{"compound": "bixbyite In₂O₃", "system": "vacancy–nitrogen complex (V_In–N_O), charge +1, spin 1/2, on the In site with 6 O at a mean 2.19 Å, about C1 symmetry, nucleus: In with 6 O at 2.11 to 2.39 Å, 3.55 Å from the atom with the most spin", "method": "hybrid DFT (HSE06)", "remark": "this charge is never the stable one; the isotropic part lacks core polarization", "A(¹¹⁵In) principal value (smallest in magnitude) [MHz]": 13.2, "intermediate-magnitude principal value of the ¹¹⁵In hyperfine tensor [MHz]": 13.2, "largest-magnitude principal component of the indium-115 hyperfine interaction [MHz]": 17.6}
{"compound": "AlN(0001), with NH2 on three in four of the top Al atoms and NH3 on the rest, then modified (NH2 replaced by Cl: 1.0 per nm²)", "system": "recoil ejection of Cl from the surface, primary knock-on atom Cl, 0.22 Å deeper than the outermost atom, 1 Cl–Al bond to the slab, directed along the normal toward vacuum, 1.00 nm² cell, 0 K", "method": "r2SCAN+rVV10 on r2SCAN geometries", "remark": "not checked against measurements", "energy required to fully detach neutral Cl without re-optimisation of any atomic positions [eV]": 5.50}
{"compound": "baddeleyite (ZrO₂)", "system": "silicon–hafnium complex (Si_Zr–Hf_Zr), charge -1, spin 1/2, about C1 symmetry, nucleus: O with 3 Zr at 2.08 to 2.14 Å, 2.84 Å from the atom with the most spin", "method": "PBEsol on HSE06 geometries", "a_iso(¹⁷O) [MHz]": -35.9, "¹⁷O dipolar hyperfine coupling T (A∥ = a_iso + 2T) [MHz]": -3.50, "¹⁷O nuclear quadrupole coupling e²Qq/h [MHz]": 0.70, "spin density integrated over the atom's Voronoi cell [electrons]": 0.046}
{"compound": "a-In-Ga-O (cation ratio In:Ga = 1:1)", "system": "O atom (bonded to 3 In and 1 Ga; 3.33 Å from the defect) at an O vacancy with one H 3.2 Å away (charge -1; as H on metal; the missing O was bonded to 3 In and 1 Ga; the metals nearest to the vacant site are Ga at 1.7 Å, In at 1.8 Å, In at 2.5 Å, Ga at 3.6 Å and Ga at 3.7 Å)", "method": "HSE06 on r2SCAN geometries", "remark": "such values missed their lab check; a learned potential made the glass; metals trap two of the electrons, and in HSE06 such forms are almost never as stable as charge +1", "nuclear quadrupole coupling constant C_Q of ¹⁷O [MHz]": -1.42}
{"compound": "SiO₂(101) (α-cristobalite, 4.9 single silanols/nm²)", "system": "band of the O-H stretch of hydrogen-bonded OH bonded to Si (one mode per cell) at the reacting site after the step O-HfCl3* + MeOH → O-HfCl2(OMe)* + HCl (earlier: HfCl4 binds at O-H and loses Cl as HCl), A_cell = 1.6 nm²", "method": "DFT-PBEsol", "remark": "the product may have lower forms", "average length of the bonds undergoing the stretching vibration [Å]": 1.000}
{"compound": "elementary step CH₃OH* → CH₂OH* + H* on I-covered Mo(321) with 6.3 preadsorbed I atoms per nm²", "system": "lateral cell area: 1.11 nm²", "method": "rev-vdW-DF2", "remark": "this method missed its lab check on clean surfaces' barriers; the layer rearranges into a higher form than its reference, and a lower one may exist", "ETS − EIS, with the adsorbed reactant as initial state [eV]": 1.06, "ETS − E(separately adsorbed products) [eV]": 1.07, "transition-state energy referenced to the vapour-phase reactant [eV]": 0.36, "ΔΔE_TS (covered − clean, each vs. gas phase) [eV]": 0.73}
{"compound": "Si₂N₂O", "space_group": "Cmc2₁, No. 36", "system": "beryllium hopping between interstitial positions, path: the lowest for long-range travel along one line, charge +2", "method": "hybrid DFT (HSE06)", "remark": "a rival form or path lies close; not checked against measurements", "lowest principal value of the elastic dipole difference, saddle point minus orientation-averaged ground state (positive = expansive) [eV]": -23.8, "middle eigenvalue of ΔP = P_saddle − ⟨P_ground state⟩, with ⟨ ⟩ the average over orientations (positive for lattice expansion) [eV]": -17.1, "maximum eigenvalue of the elastic dipole difference P_saddle − ⟨Pgs⟩, with ⟨ ⟩ the average over orientations (positive = expansive) [eV]": -8.0}
{"compound": "beta-Ga₂O₃", "space_group": "C2/m, No. 12", "system": "tin–lithium complex (Sn_Ga–Li_Ga), charge +1, spin 1, on the Ga site with 4 O at a mean 1.84 Å and the Ga site with 6 O at a mean 2.00 Å, about Cs symmetry, nucleus: Sn with 6 O at 2.01 to 2.12 Å, part of the defect, 4.49 Å from the atom with the most spin", "method": "hybrid DFT (HSE06)", "remark": "the isotropic part lacks core polarization", "A(¹¹⁹Sn) principal value (smallest in magnitude) [MHz]": 3.71, "intermediate-magnitude principal component of the tin-119 hyperfine interaction [MHz]": 4.20, "tin-119 hyperfine tensor eigenvalue with the largest absolute value [MHz]": 4.28}
{"compound": "Al₃Ir", "space_group": "P6₃/mmc, No. 194", "method": "RPBE on rescaled r2SCAN geometries", "remark": "not checked against measurements", "area-normalised bulk conductance in the ballistic limit ([21̄1̄0] direction, 300 K) [×10¹⁵ S/m²]": 0.259}
{"compound": "a-In-Ga-O (cation ratio In:Ga = 1:2)", "system": "metal atom (of those within 4 Å) whose 1s level changes most at interstitial H (charge +1)", "method": "DFT (r2SCAN)", "remark": "such values missed their lab check; a learned potential made the glass; some sites include a lasting rearrangement of the glass", "gallium-71 quadrupolar coupling magnitude C_Q averaged across 21 sites where the atom is gallium [MHz]": 19.6, "lower end of the range of unsigned ⁷¹Ga quadrupole couplings C_Q at 21 such gallium sites [MHz]": 6.8, "greatest absolute value of e²qQ/h (C_Q) for ⁷¹Ga among 21 such sites occupied by gallium [MHz]": 34.1, "1σ dispersion of the absolute quadrupole coupling constant C_Q of gallium-71 over 21 sites occupied by gallium [MHz]": 7.2, "mean absolute value of the quadrupole coupling C_Q of ⁷¹Ga at the 11 sites bonded to 4 O atoms [MHz]": 18.0, "mean absolute value of the quadrupole coupling C_Q of ⁷¹Ga at the 10 sites bonded to 5 O atoms [MHz]": 21.4}
{"compound": "rearranged form of bare monoclinic HfO2(001), then modified (added HCl: 0.9 per nm²)", "system": "recoil ejection of OH from the surface, OH with 2 O-Hf bonds to the surface given 7.646 eV of translational energy straight out along the normal, its O starting 0.94 Å under the highest atom, single run in a 1.06 nm² cell at 0 K", "method": "r2SCAN molecular dynamics", "magnetic moment enclosed by the atom-centred spheres of the OH at a simulation time of 73.22 fs [Bohr magnetons]": 0.53}
{"compound": "Si₂H₆/Ru(0001) precovered with hfac at a density of 1.3 nm⁻²", "system": "1.59 nm² cell, hfac: hexafluoroacetylacetonate", "method": "rev-vdW-DF2", "remark": "an adsorbed state may be short-lived; only a state on top of the layer, and a chemisorbed one may have been missed; it may split as it lands", "q_ads (Bader) [e]": 0.03, "Δφ on adsorption [eV]": -0.08, "harmonic ν_max of the adsorbate [cm⁻¹]": 2174}
{"compound": "one adsorbed lead atom on a dimerized Si(100)-(2×1) surface whose dimer atoms each carry a single hydrogen atom", "method": "rev-vdW-DF2", "remark": "the same calculation in r2SCAN+rVV10 missed its lab check on barriers; the saddle is unconfirmed; assumes that the spin changes freely along the path", "activation energy for adatom hopping along the easiest direction [eV]": 1.512}
{"compound": "ordered Hf₀.₅Zr₀.₅O₂", "space_group": "Pc, No. 7", "system": "antimony replacing hafnium, overall spin moment 0 μB when the defect charge is +1, 1 μB when it is 0", "method": "HSE06 + one-dimensional multiphonon theory", "remark": "one charge is never the lowest (negative U); from an extrapolated curve; other routes probably dominate; such values missed their lab check badly, and real capture can be far faster", "electron capture cross section by direct multiphonon emission at 300 K for the defect in charge state +1 [cm²]": 9.5e-15, "electron capture cross section by direct multiphonon emission at 150 K for the defect in charge state +1 [cm²]": 1.5e-14, "electron capture cross section by direct multiphonon emission at 450 K for the defect in charge state +1 [cm²]": 7.9e-15, "direct multiphonon electron capture coefficient at 300 K for the defect in charge state +1 [cm³/s]": 8.3e-08, "activation energy of the electron capture cross-section near 300 K, charge state +1 [eV]": -0.01}
{"compound": "non-crystalline In–Ga–Zn oxide with [In]:[Ga]:[Zn] = 2:1:2", "system": "Zn atom (bonded to 4 O; 3.75 Å from the defect) at an O vacancy holding one H (charge -1; as H on metal; the missing O was bonded to 3 In and 1 Zn; nearest metals In at 1.8 Å, In at 2.2 Å, Zn at 2.2 Å, In at 2.3 Å and Zn at 3.7 Å)", "method": "DFT (r2SCAN)", "remark": "not checked against measurements; a learned potential made the glass; it may ionize in a larger cell; metals trap two of the electrons, and in HSE06 such forms are almost never as stable as charge +1; without the cell's charged background, about 0.2 eV higher per unit of positive charge; with the core hole its sign may differ", "initial-state zinc 1s core-electron binding energy minus its mean value in the film without defects [eV]": -0.01, "Zn 1s binding energy shift without final-state effects, relative to the same atom in the absence of the defect [eV]": -0.05}
{"compound": "alpha-AlF3", "space_group": "R-3c", "system": "interstitial Ar", "method": "hybrid DFT (HSE06)", "remark": "a lower state may be missing; a further charge may be stable; this method missed its lab check", "lowest value of q among the stable charge states [e]": 0.00}
{"compound": "layered hexagonal (held flat) ZnO with Ti on 4.17% of the cation sites and compensating vacancies on 4.17% of the cation sites", "system": "stress-free, one quasi-random Zn44Ti2O48 cell", "method": "r2SCAN+rVV10", "CN_eff(Zn)": 4.4, "mean bond length around Zn [Å]": 2.017, "CN_eff(Ti)": 4.2, "mean bond length around Ti [Å]": 1.875, "CN_eff(O)": 4.2, "mean bond length around O [Å]": 2.008}
{"compound": "amorphous InGaZnO₄ with 6.9 OH/nm²", "system": "gain peak (mostly the bend of OH bonded to Ga and In; the higher in wavenumber of 2 such) in the infrared difference spectrum (after less before, reacting groups only, field normal to the surface, 20 cm-1 line width) of the step O-H* + O-WF5* → (O)2WF4* + HF (earlier: WF6 binds at O-H and loses F as HF), A_cell = 1.2 nm²", "method": "r2SCAN+rVV10", "remark": "not checked against measurements; one small patch, and a learned potential made the glass; the product may have lower forms", "per-cell gain in infrared absorption intensity, given as that of one equally tall line [km/mol]": 5.2}
{"compound": "gaseous Cu(thd)2", "system": "name: bis(2,2,6,6-tetramethyl-3,5-heptanedionato)copper", "method": "r2SCAN-D4//ωB97X-D3(BJ)", "remark": "not checked against measurements", "first vertical ionization energy [eV]": 7.30, "EA_vert [eV]": 0.49, "AEA [eV]": 1.11, "E(neutral) − E(anion) at the anion's equilibrium geometry [eV]": 2.23}
{"compound": "C-doped GaAlAs₂ (P-4m2, 6.25% of Al sites substituted, 6.8×10²⁰ cm⁻³)", "system": "atomically ordered alloy, neutral dopants on a regular lattice, r2SCAN cell of the dopant-free crystal, SOC off", "method": "TASK on r2SCAN geometries", "remark": "not checked against measurements", "energy of the Γ valley above the CBM (undoped) [eV]": 0.160, "change in Γ-valley energy upon doping, measured from the conduction band edge [eV]": 0.171, "energy of the conduction-band valley on the Γ→M line at 0.94 of its length relative to the CB minimum, undoped host [eV]": 0.352, "variation with doping of Ec − E_CBM for the valley at 0.94 of the way from Γ to M [eV]": 0.046}
{"compound": "crystal-to-vapor transition 1/2 Mo₂Cl₁₀ → MoCl₅", "system": "molecular crystal, space group P21/c, Z = 4 in the primitive cell", "method": "rev-vdW-DF2", "remark": "this method missed its lab check on differences between like compounds; the crystal's electronic state is unsure", "zero-point energy contribution to the sublimation enthalpy [kJ/mol]": -2.2}
{"compound": "the aqueous equilibrium [ReO3(OH)(H2O)] + C2H4O2 ⇌ [ReO3(C2H4O2)(OH)] + H2O", "system": "ligand, in any protonation state: acetate", "method": "PBE0-D3(BJ)/SMD//B3LYP-D4 with 12 explicit outer waters", "remark": "not checked against measurements, and ωB97M-V/SMD's mean absolute error on binding constants is 2.5 log units; a species may have a lower form", "decimal logarithm of the equilibrium constant K at 25 °C": -2.6}
{"compound": "rock-salt SrO with 8 Ba for Sr in 16 formula units", "system": "one quasi-random cell, stress-free, space group P1, pseudocubic axes a ≤ b ≤ c", "method": "DFT (LDA)", "remark": "not checked against measurements; includes local shifts around the defects", "average polar displacement of Sr along a [Å]": 0.005, "average b-axis polar displacement of strontium atoms [Å]": 0.003, "c component of the average Sr polar displacement [Å]": 0.007}
{"compound": "Ge(100)-(2×1) with 0.5 ML SH and 0.5 ML H (one of each on every dimer, SH all on one side of the row)", "system": "band of the Ge-S stretch of SH bonded to Ge (mixed with the Ge-S stretch of S bonded to Ge and Si; 2 modes per cell) at the reacting site after the step S-H* + SiMe3(NMe2) → S-SiMe3* + HNMe2, A_cell = 1.3 nm²", "method": "DFT-PBEsol", "remark": "the product may have lower forms", "ω_harm (intensity-weighted mean) [cm⁻¹]": 365}